Q: What does LDA on PBEsol geometries give for Ti72W18N10 in the amorphous state (from a melt-quench simulation) (remark: a learned potential made the glass)?
A: The DOS at the Fermi level is 1.1 states/(eV atom).

Q: What does PBEsol give for random substitution of aluminum by tungsten in Al3Sc [Pm-3m, No. 221] (12.0 defects per 100 lattice sites, i.e. 16% of the Al sublattice)?
A: The N(E_F) is 0.47 states/(eV atom).

Task: estimate the PBEsol on rescaled r2SCAN geometries result for a free-standing 1.82 nm thick (111) film of OsAl [Pm-3m] (21 atomic layers, both faces Al-terminated).
Answer: N(E_F) 0.795 states/(eV atom)

Task: estimate the PBEsol on rescaled r2SCAN geometries result for a free-standing (111) slab, 1.24 nm thick, of NiSi2 [Fm-3m, No. 225] (12 atomic layers thick, terminated on each side by Si 0.78 Å above the next Ni plane before relaxation, ordered top-side N adsorption at 8×10¹⁴ atoms/cm²).
Answer: DOS at E_F per conductor atom 0.224 states/(eV atom)

Task: estimate the PBEsol + non-self-consistent spin-orbit coupling on rescaled r2SCAN geometries result for a free-standing 0.45 nm diameter [10-10] nanowire of TaSi2 [P6222] (9 atoms per repeat, as Ta3Si6) (remark: partly reconstructed from the ideal cut).
Answer: N(E_F) 0.691 states/(eV atom)

Q: What does PBEsol give for random substitution of nitrogen by fluorine in TiN [Fm-3m, No. 225] (2.9 defects per 100 lattice sites, i.e. 6% of the N sublattice)?
A: The N(E_F) is 0.41 states/(eV atom).

Q: What does LDA on PBEsol geometries give for random substitution of cobalt by iridium in CoSi2 [Fm-3m, No. 225] (2.9 defects per 100 lattice sites, i.e. 9% of the Co sublattice)?
A: The N(E_F) is 0.32 states/(eV atom).

Q: What does r²SCAN give for a free-standing (010) slab, 0.74 nm thick, of Ni2Si [Pnma, No. 62] (4-atomic-layer-thick film)?
A: The N(E_F) is 0.694 states/(eV atom).

Q: What does RPBE on rescaled r2SCAN geometries give for a free-standing (001) slab, 0.45 nm thick, of Cu3Al [Pmmn, No. 59] (a shorter than b, 4 atomic layers, Al/Cu-terminated on both faces, cut 0.77 Å above the next Cu layer)?
A: The N(E_F) is 0.433 states/(eV atom).

Q: What does PBEsol give for a free-standing (0001) slab, 1.19 nm thick, of Co [P63/mmc, No. 194] (slab of 6 atomic layers, ordered F adlayer (9.6 atoms/nm²) on the top surface)?
A: The DOS at E_F per conductor atom is 0.869 states/(eV atom).

Task: estimate the LDA on PBEsol geometries result for random vacancies on the Al sublattice of CoAl [Pm-3m, No. 221] (defect site fraction 6.1/100 overall, 12% on Al sites, spin-polarized with FM initial guess) (remark: not fully relaxed).
Answer: N(E_F) 0.48 states/(eV atom)

Task: estimate the RPBE on rescaled r2SCAN geometries result for a free-standing (110) slab, 5.05 nm thick, of RhAl [Pm-3m, No. 221] (24-atomic-layer-thick film).
Answer: N(E_F) 0.271 states/(eV atom)

Task: estimate the r2SCAN on PBEsol geometries result for random substitution of nickel by iridium in NiSi [Pnma, No. 62] (12.0 defects per 100 lattice sites, i.e. 24% of the Ni sublattice).
Answer: N(E_F) 0.24 states/(eV atom)

Task: estimate the PBEsol on rescaled r2SCAN geometries result for a free-standing [110] nanowire (d = 1.05 nm) of PtAl2 [Fm-3m, No. 225] (21 atoms per unit cell, composition Al14Pt7) (remark: partly reconstructed from the ideal cut).
Answer: N(E_F) 0.465 states/(eV atom)

Q: What does r2SCAN on PBEsol geometries give for random substitution of copper by ruthenium in Cu [Fm-3m, No. 225] (5.8 defects per 100 lattice sites)?
A: The N(E_F) is 0.36 states/(eV atom).

Task: estimate the r²SCAN result for a free-standing [100] nanowire (d = 2.04 nm) of MoSi2 [I4/mmm, No. 139] (78 atoms per unit cell, composition Mo26Si52) (remark: magnetic here, unlike the bulk, perhaps spuriously; functionals differ widely on its moments; its moments gain little, and may vanish with more k-points).
Answer: N(E_F) 0.263 states/(eV atom)